First-principles data

Q: What does rev-vdW-DF2//r2SCAN+rVV10 give for the reaction MoCl5 → MoCl4* + Cl* at a full inhibitor layer of (dimethylamino)dimethyl(octyl)silane (bound by SiMe2(nOct)(NMe2) → SiC12H28N* + ½ H2; 2.6 per nm²) on bare Mo(110) (1.54 nm² cell) (remark: not checked against measurements; from a constrained structure, not a true saddle; the adsorbed precursor is ionized, so this holds only at about one per cell)?
A: The ΔE‡ (from the adsorbed state) is 1.55 eV.

Q: What does r2SCAN+rVV10 give for H2O adsorbed on a full inhibitor layer of butanethiol (bound by BuSH → C4H9S* + ½ H2; 6.1 per nm²) on bare W(110) surface (1.48 nm² surface unit cell) (remark: includes a rearrangement of the surface)?
A: The closest O···W contact, O of the molecule to W of the surface is 2.35 Å, the closest H···S contact, H of the molecule to S of the surface is 2.35 Å and the total Bader charge of the adsorbed molecule is -0.04 e.

Task: estimate the RPBE//r2SCAN+rVV10 result for (benzene)(1,3-cyclohexadiene)ruthenium adsorbed on bare cubic TaN(100), distorted (1.54 nm² cell) (remark: not checked against measurements; a structure isn't fully relaxed; crowded by its periodic images; its electronic state is in doubt; the adsorbed molecule has a nearly broken bond; the ideal slab's distortion is peculiar to this cell).
Answer: adsorption energy of the intact molecule, negative when bound 0.12 eV

Task: estimate the r2SCAN+rVV10 result for the reaction O-[C5H10F3Si]* + MoO2Cl2 → O-MoOCl2(O[C5H10F3Si])* at a full inhibitor layer of (dimethylamino)dimethyl(3,3,3-trifluoropropyl)silane (bound by SiMe2(C2H4CF3)(NMe2) + H* → SiC5H10F3* + C2H7N; 2.1 per nm²) on OH-terminated amorphous SiO2 (4.1 OH nm⁻²) (1.45 nm² surface unit cell) (remark: an unconfirmed saddle; one patch of a glass that a learned potential made; the slab has a lower form).
Answer: TS Si···O distance, shorter reacting contact 1.90 Å, longer active Si-O distance in the transition state 2.03 Å and r‡(Mo–O) for the reacting atoms 2.39 Å

Q: What does transition-state theory on r2SCAN+rVV10 give for H2 adsorbed on amorphous Ta2O5 with 4.7 OH·nm⁻² following the surface reaction O-H* + Ru(dmpd)2 → O-Ru(dmpd)* + Hdmpd (1.27 nm² surface unit cell, gas-phase pressure of 10 Pa) (remark: not checked against measurements; one patch of a glass that a learned potential made; the precursor's own reaction is doubtful; the reference surface relaxed to a lower form; the slab has a lower form)?
A: The log10 of the equilibrium fractional coverage by the intact molecule at 250 °C, ignoring reactions is -7.1.

Q: What does transition-state theory on r2SCAN+rVV10 give for HfCl4 adsorbed on a full inhibitor layer of 1-hexene (bound by BuCHCH2 → C6H11* + ½ H2; 2.7 per nm²) on bare Cu(111) surface (1.48 nm² surface unit cell, gas-phase pressure of 10 Pa) (remark: not checked against measurements; with estimated vibrations)?
A: The log10 of the equilibrium fractional coverage by the intact molecule at 250 °C, ignoring reactions is -7.4.

Q: What does r2SCAN+rVV10 give for the reaction [C6H6N]* + GaMe3 → Me* + [C6H6N]GaMe2 (GaMe3 = trimethylgallium) at a full inhibitor layer of aniline (bound by aniline → C6H6N* + ½ H2; 4.5 per nm²) on clean TiN(100) surface (1.78 nm² surface unit cell) (remark: not checked against measurements)?
A: The ΔEr for forming the adsorbed products from the non-interacting reactants is 1.29 eV and the net reaction energy with reactants and products at infinite separation is 1.33 eV.

Task: estimate the optB88-vdW//r2SCAN+rVV10 result for bis(ethylbenzene)molybdenum adsorbed on a-Si2N2O (NH2: 1.7 nm⁻², OH: 3.4 nm⁻², NH: 3.4 nm⁻²) (1.18 nm² surface unit cell) (remark: not checked against measurements; one patch of a glass that a learned potential made; the slab has a lower form).
Answer: adsorption energy of the intact molecule, negative when bound -1.13 eV

Task: estimate the r2SCAN+rVV10 result for the reaction [C4H11O3P]* + Ru(tmm)(CO)3 → [C4H11O3P]Ru(tmm)(CO)2* + CO (Ru(tmm)(CO)3 = tricarbonyl(trimethylenemethane)ruthenium) at a full inhibitor layer of butylphosphonic acid (bound by BuPO3H2 + OH* → PC4H10O3* + H2O; 3.8 per nm²), less one molecule per cell, on disordered RuO2 layer on Ru(0001), with 3.8 OH per nm² (a model of ruthenium's native oxide) (1.57 nm² cell) (remark: not checked against measurements; an unconfirmed saddle; one patch of a glass that a learned potential made; the reference layer relaxed to a lower form).
Answer: ΔE‡ (from the adsorbed state) 1.77 eV

Task: estimate the rev-vdW-DF2//r2SCAN+rVV10 result for dimethylbis(methylcyclopentadienyl)hafnium adsorbed on bare Ru(0001) surface (1.57 nm² surface unit cell) (remark: this method missed its lab check on desorption; the adsorbed molecule has a nearly broken bond).
Answer: adsorption energy of the intact molecule, negative when bound -2.42 eV

Q: What does HSE06-D3(BJ)//r2SCAN+rVV10 give for ZrCl4 adsorbed on a full inhibitor layer of butanethiol (bound by BuSH + OH* → C4H9S* + H2O; 3.3 per nm²) on OH-terminated amorphous HfO2 (6.7 OH nm⁻²) (1.19 nm² surface unit cell) (remark: not checked against measurements; includes a rearrangement of the surface; one patch of a glass that a learned potential made)?
A: The adsorption energy of the intact molecule, negative when bound is -1.71 eV.

Task: estimate the transition-state theory on HSE06-D3(BJ)//r2SCAN+rVV10 result for the reaction Ru(acac)(CO)2* + H2 → RuH(CO)2* + Hacac on amorphous MoO3 with 4.1 OH per nm² (a model of molybdenum's native oxide), carrying the product of O-H* + Ru(acac)2(CO)2 → O-Ru(acac)(CO)2* + Hacac (1.46 nm² surface unit cell, gas-phase pressure of 10 Pa) (remark: not checked against measurements; a lower path may exist; one patch of a glass that a learned potential made; the precursor's own reaction is doubtful).
Answer: log10 of the site-normalized net reaction rate in s⁻¹ at 150 °C, with competing channels neglected -18.0, log10 of the site-normalized net reaction rate in s⁻¹ at 250 °C, with competing channels neglected -13.8, log10 of the site-normalized net reaction rate in s⁻¹ at 350 °C, with competing channels neglected -10.9 and log10 of the site-normalized net reaction rate in s⁻¹ at 450 °C, with competing channels neglected -8.7

Task: estimate the transition-state theory on r2SCAN+rVV10 result for the reaction C2H5O* + H2 → EtOH + H* at a full inhibitor layer of ethanol (bound by EtOH + OH* → C2H5O* + H2O; 5.7 per nm²) on wurtzite CoO(0001) with 5.7 bridging OH per nm² (a model of cobalt's native oxide) (1.40 nm² cell, gas at 10 Pa) (remark: this method missed its lab check on layers' densities and losses; includes a rearrangement of the surface; the reference surface relaxed to a lower form).
Answer: activation energy of the reaction from the adsorbed state, from the local Arrhenius slope at 250 °C 0.55 eV, log10 of the prefactor of the reaction from the adsorbed state in s⁻¹ at 250 °C 11.3 and log10 of the first-order rate constant for reaction of the adsorbed species, in s⁻¹, at 250 °C 6.1

Task: estimate the transition-state theory on rev-vdW-DF2//r2SCAN+rVV10 result for the reaction C4H10O3P* + H2 → BuPO3H2 + H* at a full inhibitor layer of butylphosphonic acid (bound by BuPO3H2 + H* → PC4H10O3* + H2; 5.1 per nm²) on Si(100)-(2×1):H with one H per dimer atom (1.18 nm² surface unit cell, gas-phase pressure of 10 Pa) (remark: r2SCAN+rVV10 missed its lab check on layers' densities and losses; an upper limit; from a constrained structure, not a true saddle; with estimated vibrations).
Answer: activation energy of the reaction from the adsorbed state, from the local Arrhenius slope at 250 °C 2.60 eV, log10 of the first-order rate constant for reaction of the adsorbed species, in s⁻¹, at 250 °C -14.1 and log10 of the reaction probability per impingement at T = 250 °C -26.4

Q: What does transition-state theory on r2SCAN+rVV10 give for the reaction Hf(MeCp)2Me(OMe) → Hf(MeCp)2Me* + OMe* (Hf(MeCp)2Me(OMe) = methoxo(methyl)bis(methylcyclopentadienyl)hafnium) on clean NiAl(110) surface (0.92 nm² surface unit cell, gas-phase pressure of 10 Pa) (remark: this method missed its lab check on sticking probabilities; a lower path may exist; crowded by its periodic images; the product can fall back, so it assumes a further step that takes 1 s; with estimated vibrations)?
A: The log10 of the site-normalized net reaction rate in s⁻¹ at 150 °C, with competing channels neglected is -10.5, the log10 of the site-normalized net reaction rate in s⁻¹ at 250 °C, with competing channels neglected is -11.7, the log10 of the site-normalized net reaction rate in s⁻¹ at 350 °C, with competing channels neglected is -12.6 and the log10 of the site-normalized net reaction rate in s⁻¹ at 450 °C, with competing channels neglected is -13.2.

Q: What does rev-vdW-DF2//r2SCAN+rVV10 give for H2 adsorbed on amorphous TiO2 with 4.1 OH per nm² after the reaction O-H* + MoO2(acac)2 → O-MoO2(acac)* + Hacac (1.46 nm² surface unit cell) (remark: not checked against measurements; one patch of a glass that a learned potential made; the precursor's own reaction is doubtful)?
A: The adsorption energy of the intact molecule, negative when bound is -0.09 eV.